We ran r2SCAN meta-GGA on AuPtNi₂Sc₄ [R-3m] and found that its field gradient Vzz (Pt) is 1.08 ×10²¹ V/m² and its field gradient's asymmetry (Pt) is 0.00.

We ran r²SCAN with HSE06 band edges on the oxygen self-interstitial in magnesium orthotellurate (Mg₃TeO₆) [R-3] (at the defect's most favorable μ limit) and found that its formation energy with Fermi level at valence band top (charge +2) is 1.36 eV and its formation energy with Fermi level at valence band top (charge +1) is 1.96 eV.

When PtIrCa [Imma] is calculated with r2SCAN meta-GGA, the field gradient Vzz (Ir) is -17.8 ×10²¹ V/m² and the field gradient's asymmetry (Ir) is 0.01.

We ran HSE06 + spin-orbit coupling on conduction electrons in ZnYGe [P6₃/mmc] and found that its Seebeck coefficient at 300 K (doping 1e+18 per cm³) is -8 μV/K, its Seebeck coefficient at 300 K (doping 1e+19 per cm³) is -8 μV/K, its Seebeck coefficient at 300 K (doping 1e+20 per cm³) is -8 μV/K and its Seebeck coefficient at 300 K (doping 1e+21 per cm³) is -6 μV/K.

When Fe₄Cu₃NdO₁₂ [Im-3] (temperature: 300 K) is calculated with r²SCAN+U, the frequency below which heat is carried in 100 nm grains (50%) is 91 cm-1 and the frequency below which heat is carried in 100 nm grains (90%) is 263 cm-1.

When holes in KClO4 [Pnma] is calculated with HSE06 + spin-orbit coupling (remark: The holes are so heavy that they may hop rather than move in bands, which the calculation assumes), the highest power factor over relaxation time (300 K) is 10 ×10¹⁰ W/(m K² s), the highest power factor over relaxation time (600 K) is 10 ×10¹⁰ W/(m K² s) and the highest power factor over relaxation time (900 K) is 9.5 ×10¹⁰ W/(m K² s).

When HfAg₄F₁₀ [I4/m] is calculated with r2SCAN meta-GGA, the spin wave stiffness is 154 meV Å² and the exchange stiffness is 0.62 pJ/m.

When VTaC₂ [R-3m] is calculated with r²SCAN + spin-orbit coupling, the magnetic anisotropy constant is 0.036 MJ/m³ and the magnetic anisotropy energy is 0.0092 meV per magnetic atom.

We ran r2SCAN meta-GGA on Sr5Ca3Mn5Ti3O24 [P1] and found that its Curie Weiss temperature is -217 K.

When Hf on Lu's site in Lu(SeO3)F [P21/m] (in the growth that favours it most) is calculated with r²SCAN with HSE06 band edges, the formation energy with Fermi level at valence band top (charge +1) is -1.59 eV and the formation energy with Fermi level at valence band top (charge 0) is 2.06 eV.

We ran r2SCAN meta-GGA on sodium ferrate(V) (Na₃FeO₄) [P2/c] and found that its mean field temperature is 107 K and its magnon bandwidth is 16 meV.

We ran DD-RSH-CAM on a vanadium antisite on the bismuth site in tetragonal scheelite BVO and found that its transition level above valence band (+1/0) is 1.22 eV and its transition level below conduction band (0/-1) is 1.07 eV.